Calculated properties

Crystal; Case; Functional; Remark; ⟨dNN⟩ around Si [Å]; Magnitude of the Si off-centring from the lattice site [Å]; Average first-nearest-neighbor (1NN) distance at the host site prior to substitution [Å]
crystalline germanium (Fd-3m) with 8.1×10²⁰ cm⁻³ of silicon impurities occupying 1.85% of the lattice sites; periodically repeated neutral impurity with -43m point symmetry, at the pure host's r2SCAN lattice constants; r²SCAN; not checked against measurements; 2.422; 0.00; 2.458
Ga-site-doped GaAs (F-43m) with 3.4×10²⁰ Si atoms per cm³ (1.56% of that sublattice); periodically repeated neutral impurity with -43m point symmetry, at the pure host's r2SCAN lattice constants; r²SCAN; not checked against measurements; 2.400; 0.00; 2.454